With r2SCAN, we obtain for La3Al5O12 (space group Ia-3d) an rms atomic displacement of lanthanum per Cartesian direction at 0 K of 0.031 Å, an rms atomic displacement of aluminum per Cartesian direction at 0 K of 0.043 Å and an rms atomic displacement of oxygen per Cartesian direction at 0 K of 0.052 Å. Calculations on holes in bismuth copper tin sulfide (BiCuSnS4) (space group #74) with r2SCAN with spin–orbit coupling (remark: The undoped crystal's own electrons and holes change the coefficient by 10 μV/K or more up to 10²⁰ per cm³ at 300 K, up to 10²⁰ at 600 K and up to 10²¹ at 900 K, and the second set's often at heavier doping and lower temperature too. Those values, of which some even have their sign reversed, hang on the overlap, and on giving electrons and holes the same relaxation time. r2SCAN can close a real gap. HSE06 gives these bands a gap of 0.29 eV) yield a thermopower at 600 K for a doping level of 1e+18 cm⁻³ of -35 μV K⁻¹, a thermopower at 600 K for a doping level of 1e+19 cm⁻³ of -27 μV K⁻¹, a thermopower at 600 K for a doping level of 1e+20 cm⁻³ of 48 μV K⁻¹ and a thermopower at 600 K for a doping level of 1e+21 cm⁻³ of 106 μV K⁻¹.